{"formula": "In2AlPSb2", "sg": "Pm", "xc": "HSE06", "calculated band gap [eV]": 0.46}
{"formula": "Zr2Hf3CN4", "sg": "No. 139", "xc": "r2SCAN", "calculated band gap [eV]": 0.00}